| compound | space group | case | functional | result |
|---|---|---|---|---|
| Tl2SnPbBr6 | R3 | - | SevenNet-l3i5 (machine-learned potential) | lowest zone-center optical phonon frequency (negative if imaginary) 25.67 cm-1 |
| D022 NbPd3 | I4/mmm | +5.4% shear strain between [110] and [001] | WC | lowest zone-center optical phonon frequency (negative if imaginary) 139.3 cm-1 |
| Mg3BN3 (magnesium boron nitride) | P4/mmm | +2.4% uniaxial strain along [001], other dimensions held | HSE06 | calculated energy gap 1.40 eV |
| LaAgGa2Al | Imm2 | - | r2SCAN | room-temperature resistivity 22.9 μΩ-cm |